ωB97M-V/SMD//B3LYP-D4 with no outer waters predicts that [Co(C<sub>3</sub>H<sub>4</sub>N<sub>2</sub>)(OH)(H<sub>2</sub>O)<sub>4</sub>]+ in water (octahedral, quartet, ligand bound by 1 ring N, protonated at ring N; ligand, in any protonation state: pyrazole) has a Wiberg bond order of the Co–N(ring) bond of 0.20, a WBI(Co–OH) of 0.32, a Co–O<sub>w</sub> Wiberg bond index (min) of 0.13 and a WBI_max(Co–OH₂) of 0.14.